| Formula | Method | Result |
|---|---|---|
| Pt3Ge/Ru(0001) at −1.5% strain, 250 °C | VASP (RPBE) | energy of the most favorable exchange with the second layer 0.94 eV; M–CO stretching frequency of atop CO 451 cm-1; ν(C–O) of atop CO 2076 cm-1; thermal desorption temperature 228 K; fractional coverage of CO 0.00 ML |
| Pt/Ru(0001) surface (T = 300 °C, p = 10000 Pa) | RPBE | energy of the most favorable exchange with the second layer 0.93 eV; O + H barrier height 0.73 eV; barrier for the reaction of OH with atomic hydrogen 0.31 eV |
| Os3Pt/Ru(0001), 300 °C, 100 Pa | Our DFT code (PBE) | energy of the most favorable exchange with the second layer -0.30 eV; O + H barrier height 1.62 eV; barrier for the reaction of OH with atomic hydrogen 0.77 eV; log10(time to clean [s]) 2.14 |
| Ru₃Pt-covered Ru(0001) at P = 1000 Pa and T = 175 °C | Our DFT code (PBE) | energy of the most favorable exchange with the second layer 1.20 eV; O + H barrier height 1.48 eV; barrier for the reaction of OH with atomic hydrogen 0.94 eV; log10(time to clean [s]) 2.22 |
| Cu/Ir(111) surface (T = 150 °C, p = 100 Pa) | Our DFT code (PBE) | energy of the most favorable exchange with the second layer 0.74 eV; O + H barrier height 1.25 eV; log10(time to clean [s]) 1.69 |
| Pt₃Sn/Ru(0001) at 150 °C | VASP (RPBE) | energy of the most favorable exchange with the second layer 1.06 eV; M–CO stretching frequency of atop CO 463 cm-1; ν(C–O) of atop CO 2069 cm-1; thermal desorption temperature 144 K; fractional coverage of CO 0.00 ML |
| Pt₃Ga on Re/Ru(0001) at 250 °C and −1.7% strain | VASP (RPBE) | energy of the most favorable exchange with the second layer 1.59 eV; ΔE for CO adsorption -0.748 eV; M–CO stretching frequency of atop CO 450 cm-1; ν(C–O) of atop CO 2070 cm-1 |
| Pt/Ni/Rh(111), 150 °C | RPBE | energy of the most favorable exchange with the second layer 0.44 eV |
| Pt₃Sn/Pt(111) slab strained by +1.5% and held at 150 °C | VASP (RPBE) | energy of the most favorable exchange with the second layer 0.23 eV; thermal desorption temperature 368 K; fractional coverage of CO 0.27 ML |
| Rh(111) at +1% strain | Our DFT code (PBE) | energy of the most favorable exchange with the second layer 0.00 eV; OH adsorption energy relative to the scaling line -0.03 eV; overpotential for ORR 1.34 V |
| Pt/Ru/Ir(111) at +2% strain, 50 °C | VASP (RPBE) | energy of the most favorable exchange with the second layer 0.65 eV; ΔE for CO adsorption -1.06 eV; ν(C–O) of atop CO 2069 cm-1 |
| Ru₃Os-covered Os(0001) at P = 1000 Pa and T = 50 °C | VASP (RPBE) | energy of the most favorable exchange with the second layer 0.21 eV; O + H barrier height 1.51 eV; barrier for the reaction of OH with atomic hydrogen 1.11 eV; log10(time to clean [s]) 9.63 |
| Cu/Rh(111) surface (T = 190 °C, p = 10000 Pa) | Our DFT code (PBE) | energy of the most favorable exchange with the second layer 0.37 eV; O + H barrier height 1.14 eV; log10(time to clean [s]) -0.96 |
| Pt/Rh(111) under +1% strain at 250 °C and 100 Pa | Our DFT code (PBE) | energy of the most favorable exchange with the second layer 0.29 eV; O + H barrier height 0.80 eV; barrier for the reaction of OH with atomic hydrogen 0.21 eV; log10(time to clean [s]) -3.91 |
| Ru3Sn/Ru(0001), 200 °C, 100 Pa | Our DFT code (PBE) | energy of the most favorable exchange with the second layer 2.41 eV; O + H barrier height 1.52 eV; barrier for the reaction of OH with atomic hydrogen 0.97 eV; log10(time to clean [s]) 2.34 |
| Ag₃Pd/Pd(111) (ε = −1.2%, T = 150 °C, p = 100 Pa) | Our DFT code (PBE) | energy of the most favorable exchange with the second layer 0.14 eV; O + H barrier height 0.73 eV; barrier for the reaction of OH with atomic hydrogen 0.73 eV; log10(time to clean [s]) -2.26 |